Within HSE06, LiNO2 [Imm2, no. 44] is found to have a computed smallest direct gap of 4.302 eV.